DFT results

Pt₇Ni₂ intermetallic [P3̄1m, no. 162]
functional: PET-OMat-S (machine-learned potential)
modulus of rigidity (Hill average): 65.54 GPa
Young's modulus E in the Hill approximation: 179.2 GPa
C11: 327.1 GPa
C12: 185.1 GPa
C13: 166.5 GPa
C33: 336.1 GPa

Ti₂ZrCoRh₂ intermetallic [I4mm, no. 107]
functional: MACE-MPA-0 (machine-learned potential)
modulus of rigidity (Hill average): 36.17 GPa
Young's modulus E in the Hill approximation: 101.0 GPa
maximum phonon frequency at Γ (simulation cell): 273.1 1/cm
formation energy referenced to the P4/mmm phases of Ti₂ZrCo₃ and Ti₂ZrRh₃: -2.511 meV atom⁻¹
polycrystalline Poisson's ratio ν (Hill average): 0.396
longitudinal sound speed in the polycrystalline material: 5.103 km/s

ZrICl [Cm, no. 8]
functional: PET-OMat-S+D3(BJ) (machine-learned potential)
modulus of rigidity (Hill average): 15.04 GPa
Young's modulus E in the Hill approximation: 38.23 GPa
polycrystalline Poisson's ratio ν (Hill average): 0.271

Ir₂ZnGa intermetallic [Cmmm, no. 65]
functional: SevenNet-0 (machine-learned potential)
modulus of rigidity (Hill average): 37.34 GPa
Young's modulus E in the Hill approximation: 106.1 GPa
C11: 250.1 GPa
C12: 225.4 GPa
C13: 200.1 GPa
C33: 263.2 GPa